First-principles data

compound, symmetry, theory, result
tetragonal BaPdGe2Si, I4mm, DFT-HSE06, calculated energy band gap 0.00 eV
tetragonal Pd8Si, I4/mmm, DFT-r2SCAN, Pd 4d orbital occupancy per atom 9.3; occupied Pd 4d band centre relative to EF -2.72 eV; Si 3p orbital occupancy per atom 2.5; occupied Si 3p band centre relative to EF -4.56 eV
rhombohedral LaPd4Zn2Al, R-3m, DFT-r2SCAN, E_form -0.73 eV/atom
monoclinic IrSiS, P21, DFT-r2SCAN, C46 -22.9 GPa